crystal, symmetry, method, result
YPdSi2, Pnma, DFT-r2SCAN, color coordinate L* 77; CIE 1976 a* coordinate 1; CIELAB b* 5; colour coordinate C* (CIELAB) 5
LaCeNiSe4, P21/m, DFT-r2SCAN, atomic volume 24.2 Å^3/atom
Ca2CuZn3Al4, P-4m2, DFT-r2SCAN, unscreened Drude plasma energy 6.10 eV; minimum unscreened plasma energy over polarizations 5.81 eV; lowest-energy plasmon 13.15 eV; −ε_1/ε_2 at 633 nm 0.14; solar absorptance α_s (opaque) 34 %; visible transmittance T_vis at a film thickness of 10 nm 26 %
U2PtC2, I4/mmm, DFT-r2SCAN, "ε″ (interband, 3 eV) 17; ε″ (interband, 5 eV) 7.7"
CrIrO4, Cmmm, r²SCAN+U, color coordinate L* 51; CIE 1976 a* coordinate 12; CIELAB b* 0.00; colour coordinate C* (CIELAB) 12
SrCaSi, Pnma, DFT-r2SCAN, modulus of rigidity 25.0 GPa; elastic modulus 61.2 GPa; Poisson's ratio σ 0.23; mass density 2.85 g cm⁻³; modulus of hydrostatic compression 37.0 GPa; elastic anisotropy (universal index) 0.19
KTl, P63/mmc, DFT-r2SCAN, mass density 5.17 g cm⁻³
HfTiNbPd, P4mm, DFT-r2SCAN, Hf 5d electron count per atom (filled states) 3.0; mean energy of the filled hafnium 5d states measured from the Fermi level -2.02 eV; Ti 3d electron count per atom (filled states) 2.8; mean energy of the filled titanium 3d states measured from the Fermi level -1.43 eV; Nb 4d electron count per atom (filled states) 4.5; mean energy of the filled niobium 4d states measured from the Fermi level -1.52 eV